DFT results

Calculations on Fe2CoNi [Pmmm, No. 47] (under biaxial strain of +3% in the (100) plane) with MACE-MPA-0 (machine-learned potential) yield an average volume per atom of 11.9 Å³ per atom.
Calculations on Ta3SiGe4 [P-43m, No. 215] with r²SCAN yield an average volume per atom of 24.1 Å³ per atom.